Calculated properties

compound, space group, method, remark, ω_max(Γ) [cm^-1]
HfAuCd2, "F-43m, no. 216", PBEsol, without LO-TO splitting, 143
HfTi2ZrN4, "P3m1, no. 156", PBEsol, without LO-TO splitting, 683